DFT results

At the r2SCAN on HSE06 geometries level, Sb on the N site in aluminum nitride (charge +1, spin 1/2, about C3v symmetry, nucleus: N with 4 Al at 1.87 to 1.92 Å, 3.29 Å from the atom with the most spin, mean of 3 alike) shows a ¹⁴N quadrupole coupling constant e²qQ/h of 0.43 MHz and a spin density integrated over the atom's Voronoi cell of 0.042 electrons.